Calculations on the band of the antisymmetric Hf-O stretch of OH bonded to Hf (one mode per cell) at the reacting site before the step Hf-O-H* + Ti(OMe)4 → Hf-O-Ti(OMe)3* + MeOH (earlier: HfCl4 binds at O-H and loses Cl as HCl, then H2O replaces the grafted group's Cl with OH, releasing HCl (three times)) on α-cristobalite SiO2(101) with 4.9 single silanols per nm² (1.6 nm² cell) with rev-vdW-DF2 yield an average length of the bonds undergoing the stretching vibration of 2.038 Å.